Simulation summary

1. GeS (germanium monosulfide) (space group P-3m1): r²SCAN+D4 density 3.34 g/cm³, energy above competing phases 102 meV/atom [observed: GeS (amorphous): density = 3.31 g/cm³]